Computed values

optB88-vdW predicts that Cd3Hg3S2Se4 [P1, #1] has a ΔE_mix vs. Cc Cd3SSe2 and Cc Hg3SSe2 of 2.957 meV/atom. r2SCAN+rVV10 predicts that CdHg5S2Se4 [P1, #1] (remark: doubtful: it includes the strain energy of another functional's geometry) has a ΔE_mix vs. Cc Cd3SSe2 and Cc Hg3SSe2 of 0.265 meV/atom.